With r2SCAN+U, we obtain for rhombohedral MnIn₃O₆ (R3̄) an electron effective mass of 0.44 m₀.
Calculations on cubic Cu₂ZrGa (Fm3̄m) with DFT (r2SCAN) yield a shear modulus of elasticity of 44.3 GPa, a Young's modulus of elasticity of 120 GPa, a Poisson's ratio ν of 0.36, a volumetric mass density of 8.10 g/cc, a bulk modulus of 142 GPa and a universal anisotropy index (5G_V/GR + KV/KR − 6) of 0.87.
With r2SCAN+rVV10, we obtain for tetragonal K₂ZnSiTe₄ (I4̄2m) a C11 of 38.1 GPa, a C12 of 15.7 GPa, a C13 of 10.7 GPa, a C33 of 64.8 GPa, a C44 of 14.0 GPa and a C66 of 14.1 GPa.
Calculations on monoclinic Ba₂Ru₂Ge₂N (C2/m) with DFT (r2SCAN) yield a λ_dip (reflectance) of 520 nm and a reflectivity at the dip wavelength of 39 %.
Calculations on monoclinic HfTi₂NiPd₃As₄ (Pm) with DFT (r2SCAN) yield a magnitude of e²qQ/h at the Ni site of 12.5 MHz and a maximum nickel nuclear quadrupole resonance (NQR) frequency of 6.24 MHz.
With DFT (r2SCAN), we obtain for tetragonal CaCuPdF₆ (P4₂nm) an ab-plane effective electron mass of 3.2 m₀.
With DFT (r2SCAN), we obtain for orthorhombic Mg₂Pt₃Al (Cmmm) a L* (CIELAB colour) of 80, a CIELAB a* of 3, a b* of 1 and a metric chroma C*ab of 3.
With DFT (r2SCAN), we obtain for orthorhombic Li₂InSn (Pmmn) a 5p-projected electron count per Sn site in the occupied bands of 3.1 and a normalized first moment of the occupied Sn 5p projected density of states about EF of -2.54 eV.
Calculations on tetragonal CaY₂In (P4/mmm) with DFT (r2SCAN) yield a reflectivity (450 nm) of 43 %, a reflectivity (550 nm) of 46 %, a reflectivity (633 nm) of 58 % and a reflectivity (650 nm) of 60 %.
Calculations on hexagonal Ti₁₀Ge₃As₃ (P6̄2m) with DFT (r2SCAN) yield a σ_abs/V for a small spherical nanoparticle in water at λ = 400–700 nm of 17 μm²/μm³ and a σ_abs/V for a small spherical nanoparticle in water at λ = 700–1350 nm of 4.9 μm²/μm³.
With r2SCAN+rVV10, we obtain for triclinic SmB₆O₈[B(OH)₃](OH)₅ (P1̄) a C44 of 9.9 GPa, a C55 of 23.9 GPa, a C66 of 38.5 GPa, a C14 of 6.7 GPa, a C15 of 4.4 GPa and a C16 of -0.1 GPa.
Calculations on monoclinic Cs₃CoCl₇ (P2₁/c) with hybrid DFT (HSE06) yield a theoretical minimum vertical gap between the valence and conduction bands of 1.30 eV.